GGA-PBEsol predicts that rock-salt vanadium(III) nitride (on the lattice of TiN) has a calculated VBM–CBM gap of 0.0 eV. As measured, unstrained VN (NaCl type, Fm-3m) has a band gap of 0 eV (a metal, no gap). r²SCAN gives CaCuZn2Se4 (space group I-42m, No. 121) (+1.2% uniaxial strain along [110]) a calculated VBM–CBM gap of 0.0 eV. WC predicts that Ge5C3 (space group P-4m2) has a calculated VBM–CBM gap of 0.0 eV. HSE predicts that YZrNO2 (space group I2_12_12_1, No. 24) (at 12 GPa) has a calculated VBM–CBM gap of 3.5 eV. HISS predicts that MgCd4S4Te (space group R3m, No. 160) (+2.4% uniaxial strain along [0001]) has a calculated VBM–CBM gap of 1.0 eV. GW (G0W0@r2SCAN) gives PF3 (phosphorus(III) fluoride) (space group Ama2, No. 40) (+0.75% biaxial strain in the (100) plane) a calculated VBM–CBM gap of 10.3 eV. HISS gives NpS2 (space group P4/nmm, No. 129) a calculated VBM–CBM gap of 0.0 eV. HSE predicts that LiNbO3-type magnesium titanium trioxide (+1% biaxial strain in the (0001) plane) has a calculated VBM–CBM gap of 5.2 eV. When unstrained MgTiO3 (geikielite, R-3) is measured, the band gap is 3.7 eV. N12-SX predicts that In2GaP2As (space group Cm, No. 8) has a calculated VBM–CBM gap of 1.4 eV. r²SCAN gives Mg6GeO8 (space group Fm-3m) (+0.8% biaxial strain in the (001) plane) a calculated VBM–CBM gap of 5.1 eV. MGGAC predicts that Ga2Sb4P5As (space group P3m1, No. 156) (on the lattice of Ga2Al4P5As) has a calculated VBM–CBM gap of 0.0 eV. evGW0@r2SCAN predicts that In7P6Sb (space group Cm, No. 8) has a calculated VBM–CBM gap of 0.8 eV. B1WC predicts that SrCaSSe (space group R3m) has a calculated VBM–CBM gap of 3.0 eV. HISS gives NiNb (space group Pm-3m, No. 221) a calculated VBM–CBM gap of 0.0 eV. optPBE-vdW predicts that Sn2PtS6 (space group C2/m, No. 12) has a calculated VBM–CBM gap of 1.2 eV. WC gives TlPbI3 (thallium lead triiodide) (space group Cmcm, No. 63) (+3.6% biaxial strain in the (001) plane) a calculated VBM–CBM gap of 1.9 eV. Experiment gives unstrained TlPbI3 (Cmcm) a band gap of 2.3 eV (indirect).